Calculations on MoNa2O6Sc2 (space group C2/m) with r2SCAN+U shifted to the HSE06 gap yield a calculated onset above band gap of 0.44 eV, an onset of direct absorption at 10 per μm of 4.17 eV, a direct absorption at 589 nm of 0.34 per μm and an efficiency of an ideal solar cell 0.5 μm thick by direct absorption of 6.3 %. With r2SCAN shifted to the HSE06 gap, we obtain for ordered Mg0.2Cd0.8O (space group I4/mmm) a calculated onset above band gap of 1.13 eV, an onset of direct absorption at 10 per μm of 3.20 eV, a direct absorption at 589 nm of 0.00 per μm and an efficiency of an ideal solar cell 0.5 μm thick by direct absorption of 6.5 %. Calculations on Ca2CuO3 (space group Immm) with r2SCAN shifted to the HSE06 gap yield a calculated onset above band gap of 0.38 eV, an onset of direct absorption at 10 per μm of 3.68 eV, a direct absorption at 589 nm of 0.00 per μm and an efficiency of an ideal solar cell 0.5 μm thick by direct absorption of 0.6 %. With r2SCAN+rVV10 shifted to the HSE06 gap, we obtain for La2AgScTe5 (space group Cmc21) a calculated onset above band gap of 0.47 eV, an onset of direct absorption at 10 per μm of 1.62 eV, a direct absorption at 589 nm of 15 per μm and an efficiency of an ideal solar cell 0.5 μm thick by direct absorption of 16.3 %. Calculations on C9H6N2OS2 (space group P-1) with r2SCAN+rVV10 shifted to the HSE06 gap yield a calculated onset above band gap of 0.09 eV, an onset of direct absorption at 10 per μm of 2.66 eV, a direct absorption at 589 nm of 0.00 per μm and an efficiency of an ideal solar cell 0.5 μm thick by direct absorption of 9.6 %. With r2SCAN+rVV10 shifted to the HSE06 gap, we obtain for AuBaGdTe3 (space group Cmcm) a calculated onset above band gap of 0.45 eV, an onset of direct absorption at 10 per μm of 2.48 eV, a direct absorption at 589 nm of 4.0 per μm and an efficiency of an ideal solar cell 0.5 μm thick by direct absorption of 20.0 %. With r2SCAN shifted to the HSE06 gap with spin–orbit coupling, we obtain for AsBiSr2Zn (space group Cmc21) a calculated onset above band gap of 0.81 eV, an onset of direct absorption at 10 per μm of 1.78 eV, a direct absorption at 589 nm of 18 per μm and an efficiency of an ideal solar cell 0.5 μm thick by direct absorption of 5.6 %. Calculations on AsKLiRb (space group R3m) with r2SCAN+rVV10 shifted to the HSE06 gap yield a calculated onset above band gap of 0.04 eV, an onset of direct absorption at 10 per μm of 2.18 eV, a direct absorption at 589 nm of 9.1 per μm and an efficiency of an ideal solar cell 0.5 μm thick by direct absorption of 24.4 %. Calculations on BiHRb2Zn (space group P21/m) with r2SCAN+rVV10 shifted to the HSE06 gap yield a calculated onset above band gap of 0.03 eV, an onset of direct absorption at 10 per μm of 1.81 eV and an efficiency of an ideal solar cell 0.5 μm thick by direct absorption of 28.1 %. With r2SCAN shifted to the HSE06 gap, we obtain for Cr2MnNa2Se6 (space group C2/m) a calculated onset above band gap of 0.40 eV, an onset of direct absorption at 10 per μm of 1.21 eV, a direct absorption at 589 nm of 21 per μm and an efficiency of an ideal solar cell 0.5 μm thick by direct absorption of 4.4 %. With r2SCAN shifted to the HSE06 gap, we obtain for CeN4Sr2Th (space group P2/m) a calculated onset above band gap of 0.17 eV, an onset of direct absorption at 10 per μm of 2.34 eV, a direct absorption at 589 nm of 3.4 per μm and an efficiency of an ideal solar cell 0.5 μm thick by direct absorption of 22.2 %. With r2SCAN+U shifted to the HSE06 gap, we obtain for CaNiNpO6 (space group C2/c) a calculated onset above band gap of 0.08 eV, an onset of direct absorption at 10 per μm of 2.96 eV, a direct absorption at 589 nm of 0.00 per μm and an efficiency of an ideal solar cell 0.5 μm thick by direct absorption of 12.5 %. With r2SCAN+rVV10 shifted to the HSE06 gap, we obtain for Cs2HgSn3S8 (space group P212121) a calculated onset above band gap of 0.05 eV, an onset of direct absorption at 10 per μm of 3.45 eV, a direct absorption at 589 nm of 0.00 per μm and an efficiency of an ideal solar cell 0.5 μm thick by direct absorption of 9.3 %. With r2SCAN+rVV10 shifted to the HSE06 gap, we obtain for Ce2K2Se6Sn (space group C2/m) a calculated onset above band gap of 0.13 eV, an onset of direct absorption at 10 per μm of 1.71 eV, a direct absorption at 589 nm of 0.18 per μm and an efficiency of an ideal solar cell 0.5 μm thick by direct absorption of 25.3 %. With r2SCAN+rVV10 shifted to the HSE06 gap, we obtain for Bi2Pb3S4Se2 (space group R-3m) a calculated onset above band gap of 0.51 eV, an onset of direct absorption at 10 per μm of 2.06 eV, a direct absorption at 589 nm of 11 per μm and an efficiency of an ideal solar cell 0.5 μm thick by direct absorption of 21.1 %. With r2SCAN+rVV10 shifted to the HSE06 gap, we obtain for CaCuTe3Y (space group Cmcm) a calculated onset above band gap of 0.63 eV, an onset of direct absorption at 10 per μm of 2.77 eV, a direct absorption at 589 nm of 2.3 per μm and an efficiency of an ideal solar cell 0.5 μm thick by direct absorption of 17.4 %. With r2SCAN+U shifted to the HSE06 gap, we obtain for CaO8Ti4 (space group C2/m) a calculated onset above band gap of 0.38 eV, an onset of direct absorption at 10 per μm of 1.76 eV, a direct absorption at 589 nm of 13 per μm and an efficiency of an ideal solar cell 0.5 μm thick by direct absorption of 20.7 %. With r2SCAN+U shifted to the HSE06 gap, we obtain for O10UV3 (space group P-1) a calculated onset above band gap of 0.02 eV, an onset of direct absorption at 10 per μm of 3.10 eV, a direct absorption at 589 nm of 0.00 per μm and an efficiency of an ideal solar cell 0.5 μm thick by direct absorption of 15.7 %. Calculations on Br3KYb (space group Cm) with r2SCAN+rVV10 shifted to the HSE06 gap yield a calculated onset above band gap of 0.93 eV, an onset of direct absorption at 10 per μm of 3.72 eV, a direct absorption at 589 nm of 0.00 per μm and an efficiency of an ideal solar cell 0.5 μm thick by direct absorption of 7.2 %. With r2SCAN+rVV10 shifted to the HSE06 gap, we obtain for K3AcPu2S6 (space group C2/m) a calculated onset above band gap of 0.47 eV, an onset of direct absorption at 10 per μm of 3.84 eV, a direct absorption at 589 nm of 0.00 per μm and an efficiency of an ideal solar cell 0.5 μm thick by direct absorption of 7.2 %. With r2SCAN+rVV10 shifted to the HSE06 gap, we obtain for Cs4S11Ta2 (space group Pca21) a calculated onset above band gap of 0.14 eV, an onset of direct absorption at 10 per μm of 3.30 eV, a direct absorption at 589 nm of 0.00 per μm and an efficiency of an ideal solar cell 0.5 μm thick by direct absorption of 7.3 %. With r2SCAN+rVV10 shifted to the HSE06 gap, we obtain for Na4Ba3As4 (space group Immm) a calculated onset above band gap of 0.30 eV, an onset of direct absorption at 10 per μm of 2.54 eV, a direct absorption at 589 nm of 6.1 per μm and an efficiency of an ideal solar cell 0.5 μm thick by direct absorption of 11.2 %. Calculations on Ba2LuCu3O6 (space group P4/mmm) with r2SCAN shifted to the HSE06 gap yield a calculated onset above band gap of 0.69 eV, an onset of direct absorption at 10 per μm of 3.71 eV, a direct absorption at 589 nm of 0.00 per μm and an efficiency of an ideal solar cell 0.5 μm thick by direct absorption of 2.1 %. Calculations on ClI2Ir (space group C2/m) with r2SCAN+rVV10 shifted to the HSE06 gap yield a calculated onset above band gap of 0.44 eV, an onset of direct absorption at 10 per μm of 2.97 eV, a direct absorption at 589 nm of 0.00 per μm and an efficiency of an ideal solar cell 0.5 μm thick by direct absorption of 8.5 %.